Crystal, Symmetry, Case, Functional, Remark, Result
MgO(100) (clean surface), -, "Cl atom (bonded to 3 F, and to O of the surface) of intact adsorbed ClF3, coverage 0.71 per nm²", r²SCAN+rVV10, "at best metastable, as a reacted form is lower", "Cl-F bond length (min) 1.76 angstrom; maximum Cl–F bond length 1.86 angstrom; Cl–O bond length to the surface 1.94 angstrom; height along the surface normal, measured from the adsorbate-free slab's topmost heavy atom 2.1 angstrom"
GaN, -, "Zn incorporated on the Ga sublattice next to Li incorporated on the Ga sublattice, net spin 1 μB at charge 0 and 2 μB at charge -1, in a metastable form at charge -1", DD-r²SCAN, -, (−/0) thermodynamic transition level above the valence band edge 3.01 eV; (−/0) thermodynamic transition level below the conduction band edge 0.68 eV
BN, P63/mmc, "layered hexagonal structure, in shear on (10-10) along [-12-10], other stresses relaxed", r²SCAN+rVV10, past the first instability in r2SCAN+rVV10; on a coarse k-mesh that may miss the band edges, electronic gap at the ideal-strength point (r2SCAN+rVV10) 1.95 eV
regular Si-O bond in the near-interface region of SiO2 on the polar surfaces of GaN, -, "1.4 Å into the amorphous SiO2 from interface 2, the N face, (000-1), of GaN against SiO2, total charge 0, reaction: Si-O + H2 → Si-H + H-O", RPBE, one path at one site in one model; the bonds that change differ from those named; may include a change elsewhere in the stack; not checked against measurements, relative energy of the initial state (zero: separated neutral site and H2 gas molecule) 0.20 eV; apparent reaction barrier measured from the isolated neutral site and gaseous H2 3.11 eV; energy of the final state with respect to the neutral site plus free H2 1.80 eV
zinc blende ZnO with La on 4.17% of the cation sites and compensating vacancies on 2.08% of the cation sites, -, "stress-free, one quasi-random Zn45La2O48 cell", LDA, not checked against measurements, a lattice parameter 4.509 angstrom
a-In2O3, -, "In atom (with a share of the trapped electrons; neighbours O at 2.12, 2.14, 2.22 and 2.25 Å; nearest metal In at 3.16 Å; 2.46 Å from the defect) at interstitial H (charge -1; as a hydroxyl; nearest metals In at 2.5 Å, In at 2.7 Å, In at 2.8 Å, In at 2.9 Å and In at 2.9 Å)", r2SCAN, "a learned potential made the glass; it may ionize in a larger cell; metals trap two of the electrons, and in HSE06 such forms are almost never as stable as charge +1; includes a lasting rearrangement of the glass", s-electron gain inside the atomic sphere vs. the same atom with no defect 0.07
4H-SiC, -, "Mg incorporated on the Si sublattice next to B incorporated on the Si sublattice, 4H polytype, charge -1, spin 1, on the quasi-cubic site of Si and the quasi-cubic site of Si, about C1 symmetry, nucleus: C with 1 B at 1.67 Å, 2 Si at 1.88 to 1.89 Å and 1 Mg at 2.16 Å, with the most spin", r²SCAN on HSE06 geometries, the ground state is unsure, Voronoi atomic spin population ρ 0.565 electrons
substitutional Pt on the Se site in freestanding InSe monolayer, -, -, rev-vdW-DF2, "a lower bound, as the guest's own compounds aren't counted; not checked against measurements", "formation energy of the neutral defect under In-rich conditions, with μ_Pt referenced to fcc Pt 1.21 eV; formation energy of the neutral defect under Se-rich conditions, with μ_Pt referenced to fcc Pt 2.10 eV"
bare Cu(111), -, "surface Cu atom (bonded to 9 Cu, and to C of the adsorbate; 0.2 Å above the adsorbate-free surface's top heavy atom; one of 2 alike) beside intact adsorbed RuCpEt(CO)2, coverage 1.14 per nm²", RPBE ΔSCF on r²SCAN+rVV10 geometries, "its lab check passed, but had no case like this", "EB(Cu 2p3/2) (EF = 0, calibrated to one experimental line) 933.23 eV; Cu 2p3/2 CLS relative to the substrate component 0.42 eV"
a-In–Ga–Zn–O with cation ratio In:Ga:Zn = 3:2:1, -, "O atom (bonded to 2 In and 1 Ga; 3.57 Å from the defect) at interstitial H (charge -1; as H on metal; nearest metals Ga at 1.6 Å, Ga at 2.9 Å, In at 3.0 Å, Zn at 3.5 Å and Ga at 3.5 Å)", r2SCAN, such values missed their lab check; a learned potential made the glass; usually not the lowest form at this charge, C_Q (e²qQ/h) of ¹⁷O 4.35 MHz; ηQ 0.24
the reaction Sc(Me-amd)Cp2* → Sc(Me-amd)(Cp)* + (Cp)* on Al/Sc-terminated Al3Sc(111) precovered with 3.4 C2H5 per nm², -, "2.03 nm² cell, Me-amd: N,N'-dimethylacetamidinate", rev-vdW-DF2, this method missed its lab check on clean surfaces' barriers, transition-state energy relative to the adsorbed reactant 1.08 eV
gas-phase dissociation SiF3(iPr-amd) → SiF3 + iPr-amd, -, "iPr-amd: N,N'-diisopropylacetamidinato", r²SCAN-D4//ωB97X-D3(BJ), not checked against measurements, bond dissociation energy at 0 K 4.47 eV